formula, space group, method, result
LaTiVO₆, "P3, trigonal", r2SCAN+SOC, spin-splitting energy ΔE (VB) 0.00 meV; valence-band spin-splitting coefficient α 0.07 eV Å; energy separation of the spin-split conduction bands 4 meV; SOC-induced spin-splitting parameter α (conduction band) 0.06 eV Å
Y₃Co₈, "Im3̄m, cubic", DFT-r2SCAN, "plasma frequency 2.03 eV; v_F,rms 2.16 ×10⁵ m/s; ρλ 31.3 ×10⁻¹⁶ Ω m²; spin polarization P of the electric current 65 %"
KCr(CO₃)(PO₄), "P2₁, monoclinic", r2SCAN+U, electron effective mass along the b axis 2.9 m_e; electron eff. mass (2° off the (100) normal) 37 m_e
Y₆SnAs₂Se₃, "C2/m, monoclinic", r2SCAN+rVV10, elastic tensor component C46 -10.2 GPa
Zr3Al3C5, P63/mmc, DFT-r2SCAN, elastic tensor component C11 433 GPa; elastic tensor component C12 115 GPa; elastic tensor component C13 94.4 GPa; elastic tensor component C33 382 GPa; elastic tensor component C44 178 GPa
LiBi3O4At2, Amm2, r2SCAN shifted to the HSE06 gap, "calculated excess of the optical onset over the energy gap 0.62 eV; direct optical absorption onset E_onset at 10 μm⁻¹ 2.79 eV; linear absorption coefficient (direct transitions, 589 nm) 0.00 per μm; photovoltaic efficiency limit of a 0.5 μm film from direct optical transitions 10.0 %"
Ca2AgAu7, P-4m2, DFT-r2SCAN, E_form -0.45 eV atom⁻¹
SrAsH, "R3m, rhombohedral", DFT-r2SCAN, electron effective mass m* 0.39 m_e
PtAg₃, "R3̄m, rhombohedral", DFT-r2SCAN, color coordinate L* 86; CIELAB a* 0.00; color parameter b* 16; CIELAB chroma C* 16
Rb₂AcNpSe₄, "P2/m, monoclinic", DFT-HSE06, calculated band gap 1.97 eV
Pb₆Sb₂O₁₃, "Imm2, orthorhombic", r2SCAN shifted to the HSE06 gap, n_a(589 nm) 2.38; refractive index along the b axis at 589 nm 2.40; n_c(589 nm) 2.38
Sr3In3Sn8, Immm, DFT-r2SCAN, average QTAIM charge of Sr 1.37 e; average QTAIM charge of In -0.15 e; average QTAIM charge of Sn -0.46 e